Calculated properties

| Crystal | Symmetry | System | Functional | Result |
|---|---|---|---|---|
| wurtzite AlN | P63mc | (11-20) surface, 9.3 Å film | PBEsol | average distance from each atom to its closest neighbor 1.850 angstrom; slab thickness between the outermost nuclei 7.803 angstrom; smallest interatomic separation 1.797 angstrom |
| TaN | - | (112̄0) surface slab, about 9 Å thick, with Nb for the outermost Ta | PBEsol | average distance from each atom to its closest neighbor 2.147 angstrom; separation of the outermost nuclei along the surface normal 7.159 angstrom; substituent–host NN distance in the slab 2.056 angstrom |
| LiGaTe2 | R3m | (11-20) surface, 19.8 Å film | PBE | average distance from each atom to its closest neighbor 2.607 angstrom; slab thickness between the outermost nuclei 19.04 angstrom; smallest interatomic separation 2.491 angstrom |
| YNbPd | I4mm | (110) surface, 11.4 Å film | PBEsol | average distance from each atom to its closest neighbor 2.773 angstrom; slab thickness between the outermost nuclei 9.818 angstrom; smallest interatomic separation 2.545 angstrom |
| orthorhombic Ag₂Se | P2₁2₁2₁, No. 19 | (100) surface plane, 6.7 Å film | PBEsol | average distance from each atom to its closest neighbor 2.606 angstrom; slab thickness between the outermost nuclei 5.305 angstrom; smallest interatomic separation 2.504 angstrom |
| cubic PdTe₂ | Pa3̄, No. 205 | (001) surface plane, 13.1 Å film | PBEsol | average distance from each atom to its closest neighbor 2.691 angstrom; slab thickness between the outermost nuclei 11.64 angstrom; smallest interatomic separation 2.674 angstrom |
| WRuO4 | Cmmm | (100) surface, 3.4 Å film | PBE | average distance from each atom to its closest neighbor 1.935 angstrom; slab thickness between the outermost nuclei 2.540 angstrom; smallest interatomic separation 1.902 angstrom |
| TaB₂ | - | (112̄0) surface slab, about 9 Å thick, with Nb for the outermost Ta | PBEsol | average distance from each atom to its closest neighbor 1.972 angstrom; separation of the outermost nuclei along the surface normal 7.713 angstrom; substituent–host NN distance in the slab 2.354 angstrom |
| trigonal In₃As₂Sb | P3m1, No. 156 | (112̄0) surface plane, 4.4 Å film | PBEsol | average distance from each atom to its closest neighbor 2.628 angstrom; slab thickness between the outermost nuclei 3.152 angstrom; smallest interatomic separation 2.591 angstrom |
| Zn3Si2GeN6 | P31m | (10-10) surface, 4.7 Å film | PBE | average distance from each atom to its closest neighbor 1.778 angstrom; slab thickness between the outermost nuclei 3.437 angstrom; smallest interatomic separation 1.641 angstrom |
| GeSb2SeTe3 | R3m | sheet, 1 layer | rev-vdW-DF2 | average distance from each atom to its closest neighbor 2.947 angstrom; separation of the outermost nuclei along the surface normal 10.87 angstrom; cell parameter a 4.184 angstrom |
| Nb2WMo3 | Cmm2 | (010) surface, 9.0 Å film | PBEsol | average distance from each atom to its closest neighbor 2.688 angstrom; slab thickness between the outermost nuclei 6.870 angstrom; smallest interatomic separation 2.640 angstrom |